{"compound": "nickel mercury nitride (Ni3HgN)", "space_group": "#221", "method": "r²SCAN", "mean atomic volume [Å³ per atom]": 11.3}
{"compound": "Ni-Pt compound NiPt2", "space_group": "#164", "method": "r²SCAN", "mean atomic volume [Å³ per atom]": 14.1}
{"compound": "GeSi3", "space_group": "#166", "method": "r²SCAN", "mean atomic volume [Å³ per atom]": 20.7}
{"compound": "pyrochlore neodymium iridate", "method": "r²SCAN", "mean atomic volume [Å³ per atom]": 12.8}